Calculated properties

PW91 gives KLaFeTaO6 (space group #216) (remark: doubtful: it includes the strain energy of another functional's geometry) a formation energy per atom of -2.49 eV/atom.